Calculated properties

Formula; Space group; Method; Remark; Enthalpy of formation [eV/atom]
tetragonal SnSi2; I4/mmm, tetragonal; r2SCAN+SOC; doubtful: it includes the strain energy of another functional's geometry; 0.58
SrAgGa3; I4mm; r2SCAN; -; -0.41
orthorhombic SnGe2Pb2; Imm2, orthorhombic; MS0; doubtful: it includes the strain energy of another functional's geometry; 0.18
tetragonal BaPbTa2Se6; P4/mmm, tetragonal; r2SCAN; -; -0.90
tetragonal SrCaS4; P4/nbm, tetragonal; BLYP+D3; doubtful: it includes the strain energy of another functional's geometry; -1.73
monoclinic Hf3ZrS3Se5; Cm, monoclinic; TM; doubtful: it includes the strain energy of another functional's geometry; -1.49
monoclinic Ag2ZnSiS2Te2; C2, monoclinic; PBEsol+D3(BJ); doubtful: it includes the strain energy of another functional's geometry; -0.20
hexagonal SrLiP; P6_3/mmc, hexagonal; RPA@r2SCAN; doubtful: it includes the strain energy of another functional's geometry; -1.15